Calculated properties

According to DFT-PBEsol, the band of the Si-Cl stretch of Cl bonded to Si (mixed with the motion of the slab's own bonds; 2 modes per cell) at the reacting site after the step SiH2Cl2(g) → SiH2Cl* + Cl* (at the two atoms of one dimer (bare Si and bare Si)) on H/Si(001)-(2×1) (fully covered apart from the reacting sites) (2.4 nm² cell) (remark: not checked against measurements; the product may have lower forms; rough, from few k-points) has an infrared intensity per cell, sum of the two in-plane polarizations of 63 km/mol. According to DFT-HSE06, self-trapped holes (a peroxide at charge +2) in amorphous In-Ga oxide (In:Ga = 2:1) (on atoms within a few Å of an O site at the top of the valence band, originally bonded to In at 2.06 Å, In at 2.10 Å, In at 2.28 Å) (remark: a learned potential made the glass; not checked against measurements, and a related check on crystals missed; a single hole may be bound too weakly; one site in one model) has an effective Hubbard correlation energy U of the defect of -0.48 eV. At the HISS level, a Si dangling bond (backed by two Si and one Ge, a model of the Pb1 centre) near the interface of SiO2 on Si0.5Ge0.5(001) coherently strained to Si (1.0 Å into the Si0.5Ge0.5 from interface 1, total charge +1, reaction: Si-H + H on an anion → bare Si + H2) (remark: one path at one site in one model; the reactants have a lower arrangement; the products have a lower arrangement; the same calculation in HSE06 missed its lab check) shows a total-energy change from initial to final state of 0.16 eV. At the LAK on r2SCAN geometries level, an In atom (with a share of the trapped electrons; neighbours O at 2.09, 2.19, 2.24, 2.42 and 2.45 Å; nearest metal Zn at 2.76 Å; 4.7 Å from the defect) at interstitial H (charge -1; as a hydroxyl; nearest metals Zn at 2.4 Å, Ga at 2.5 Å, Ga at 2.7 Å, Zn at 2.9 Å and Zn at 2.9 Å) in amorphous InGaZnO4 (a-InGaZnO4) (remark: such values missed their lab check, which had only other elements; a learned potential made the glass; it may ionize in a larger cell; metals trap two of the electrons, and in HSE06 such forms are almost never as stable as charge +1; the sign means little, as η is near 1) shows a ¹¹⁵In nuclear quadrupole coupling constant (C_Q) of -126 MHz and an EFG tensor asymmetry of 0.91. According to ωB97M-V//ωB97X-D3(BJ), the reaction TaO2Br⁺(g) → TaOBr⁺(g) + O(g) (remark: not checked against measurements) has a dissociation energy (T = 0 K) of 4.34 eV. At the rev-vdW-DF2 with HSE06 band edges level, a La-on-Ga substitution in monoclinic ordered Ga0.125Al0.875N in Cm (an ordered alloy, with the pure elements as reservoirs) (remark: not converged with the cell's size; not checked against measurements) shows a defect formation enthalpy with the Fermi energy at midgap of 1.62 eV and a q minimizing the formation energy E_f(q) at EF = Eg/2 above the VBM of 0.00 e. According to one-shot HSE06 on r2SCAN+rVV10 orbitals and geometries, a free-standing (110) film of 10 cation layers cut from rock salt (Fm-3m) AlN (bare) (remark: not checked against measurements) has a surface energy σ (mean of both faces) of 3.53 J/m², an energy relative to bulk wurtzite (P63mc) of 820.1 meV per cation and an energy of the crystal that it was cut from relative to the bulk wurtzite (P63mc) phase of 314.4 meV per cation. According to rev-vdW-DF2, SiH2Cl2 on Co/Si-terminated CoSi(100) with 8.5 preadsorbed Cl atoms/nm² (1.17 nm² cell) (remark: this method missed its lab check on clean surfaces; the surface itself rearranges; it may split as it lands; an adsorbed state may be short-lived; it binds differently on the clean surface) has an adsorption energy relative to that on the clean surface (positive = destabilized) of 1.35 eV. At the DFT-r2SCAN level, an O atom (bonded to 1 In and 3 Zn; 3.95 Å from the defect) at an O vacancy (charge +2; the missing O was bonded to 2 In and 1 Ga; nearest metals In at 2.3 Å, In at 2.4 Å, Ga at 2.6 Å, Zn at 3.4 Å and Ga at 3.5 Å) in amorphous mixed oxide of indium, gallium and zinc in the atomic proportions 3:1:2 (remark: not checked against measurements; a learned potential made the glass; without the cell's charged background, about 0.2 eV higher per unit of positive charge; with the core hole its sign may differ) shows an O 1s XPS binding energy shift (initial-state approximation) referenced to the mean of all O sites in the defect-free film of 0.38 eV and an O 1s binding energy shift without final-state effects, relative to the same atom in the absence of the defect of 0.24 eV. At the optB88-vdW//rev-vdW-DF2 level, EtCpH adsorbed on Ni/Si-terminated NiSi(010) (axes b < a < c) (EtCpH: 1-ethylcyclopentadiene) (remark: the same calculation in rev-vdW-DF2 missed its lab check) shows a surface binding energy of the adsorbate, Eb (negative if bound) of -2.38 eV and a formation energy referenced to gas-phase CH4 and H2 of 4.70 eV. At the r2SCAN on HSE06 geometries level, a pair made of the O self-interstitial and a Zr-on-Si substitution in quartz (silicon dioxide) in P3221 (charge +2, spin 1, about C1 symmetry, nucleus: Zr with 5 O at 1.89 to 2.36 Å, part of the defect, 3.45 Å from the atom with the most spin) (remark: the isotropic part is numerically unsure by about 3 MHz; the isotropic part lacks core polarization; in a test radical the isotropic part was over 25% off the all-electron value) shows an isotropic ⁹¹Zr HFCC of 0.65 MHz. At the r2SCAN-D4//ωB97X-D3(BJ) level, the gas-phase ion-pair formation e⁻ + Mo(cod)(CO)3 → Mo(CO)3⁻ + cod⁺ + e⁻ (cod: 1,5-cyclooctadiene) (remark: not checked against measurements) shows a thermochemical threshold Eth(0 K) of 9.28 eV. According to r2SCAN-D4//ωB97X-D3(BJ), the gas-phase dissociative electron attachment e⁻ + Al(allyl)Me2 → AlMe2 + allyl⁻ (remark: not checked against measurements) has a thermochemical threshold Eth(0 K) of 2.34 eV. At the CCSD(T)//PBE0-D3(BJ) level, the gas-phase reaction Se(NHMe)2 → SeH(NHMe) + HN=CH2 (remark: not checked against measurements) shows a Δ‡H at 298 K (one step) of 201.9 kJ/mol. According to DFT-r2SCAN, silicon-doped InP (F-43m) with a dopant concentration of 6.1×10²⁰ atoms/cm³ (3.12% of the phosphorus replaced) (periodic array of neutral dopants, at the undoped r2SCAN+rVV10 lattice, no spin-orbit coupling) (remark: not checked against measurements) has a Fermi level depth below the valence band maximum (undoped host, rigid-band approximation, same hole concentration) of 0.175 eV and a N(EF) of the undoped host with rigid bands at the same hole concentration of 5.3e+21 per eV per cm³. According to LAK on r2SCAN geometries, a Zn atom (bonded to 4 O at 1.93 to 2.02 Å) in amorphous mixed oxide of indium, gallium and zinc in the atomic proportions 2:1:1 (defect-free, quenched sample 2) (remark: such values missed their lab check; a learned potential made the glass) has a QCC C_Q for Zn-67 of -17.3 MHz. According to HSE06-D3(BJ)//r2SCAN+rVV10, the reaction H2S(g) → SH* + H* (dissociative adsorption; SH goes to the Ga atom and H to the As atom) at a threefold atom at the trench's edge and the dimer atom that it bears (bare Ga and bare As) on bare GaAs(001)-β2(2×4) (2.55 nm² cell) (remark: not checked against measurements) has a pre-reaction adsorption energy, negative when bound of -0.89 eV and an energy change on going from the separated reactants to the product of -1.19 eV. According to optB88-vdW//rev-vdW-DF2, PF adsorbed on Si-terminated PtSi(011) (axes b < a < c) (remark: the same calculation in rev-vdW-DF2 missed its lab check) has a formation energy relative to HF(g), PH3(g) and H2(g) of -0.74 eV. At the TASK on r2SCAN geometries level, crystalline silicon (Fd-3m) with 2.3×10²⁰ cm⁻³ of gallium impurities occupying 0.463% of the lattice sites (periodic array of neutral dopants, at the undoped r2SCAN lattice, no spin-orbit coupling) (remark: not checked against measurements) shows a penetration of the Fermi level into the valence band of the impurity-free host with as many holes in a uniform negative background of 0.133 eV. At the HSE06-D3(BJ)//r2SCAN+rVV10 level, the reaction H* + H* → H2(g) (recombinative desorption) at an adatom and the nearest rest atom (N-H and Ga-H) on H-terminated GaN(0001)-(2×2) with N adatoms (1.05 nm² cell) (remark: not checked against measurements) shows an overall reaction energy, products separated of 3.14 eV, an E_rxn, adsorbed final state, no desorption of 2.95 eV and an E_des of the gaseous product of 0.19 eV. At the r2SCAN+rVV10 level, t-phase ZrO2 (space group P42/nmc) (clamped to the polar phase's (001) plane at -1% biaxial strain, in its own lowest orientation) (remark: not checked against measurements) shows an average high-frequency dielectric constant ε∞ of 5.10. According to PBEsol ΔSCF on HSE06 geometries, a Si atom (bonded to 1 Si at 2.37 Å and 3 Ge at 2.40 to 2.41 Å; 8.0 Å into the Si0.25Ge0.75 from the interface) in a stack of SiO2/relaxed Si0.25Ge0.75(001) (remark: atoms' shifts narrowly missed their lab check; one small model of the interface; the alloy is an ordered stand-in; the frozen core made Si's shifts 12% too large in test molecules) has a Si 2p chemical shift from the average binding energy in the bulk-like region of the Si0.25Ge0.75 of 0.00 eV, a Si 2p BE shift due to initial-state effects, relative to the average BE inside the Si0.25Ge0.75 of 0.00 eV and a total minus initial-state Si 2p core-level shift (both relative to the mean line inside the Si0.25Ge0.75) of 0.00 eV. According to rev-vdW-DF2, solid Mg(thd)2(tmeda) (molecular crystal, space group P21/c, 4 formula units per primitive cell, an ordered model of a disordered crystal) (remark: this method missed its lab check on differences between like compounds; this functional's sublimation energies depend on the pseudopotentials) has a static-lattice sublimation energy of 138.5 kJ/mol, a sublimation enthalpy at 298 K, estimated as the static lattice energy magnitude minus 2RT of 133.5 kJ/mol, a negative of the intermolecular contribution to the lattice energy (−U_inter) of 143.9 kJ/mol and a monomer relaxation energy E(optimized) − E(crystal geometry) of -5.4 kJ/mol. According to DFT-r2SCAN, GaAs (F-43m) with Se on 6.25% of the As sites (1.4×10²¹ cm⁻³) (periodic array of neutral dopants, at the undoped r2SCAN lattice, no spin-orbit coupling) (remark: not checked against measurements) has an EF − EC (rigid-band approximation, undoped host at the same electron concentration) of 0.879 eV and a rigid-band density of states at the Fermi level of the undoped host at the same electron concentration of 7.6e+21 per eV per cm³.